When orthorhombic CoPtCu (Imm2, No. 44) is calculated with r2SCAN (remark: without LO-TO splitting), the highest-frequency Γ mode without LO–TO splitting is 228 1/cm.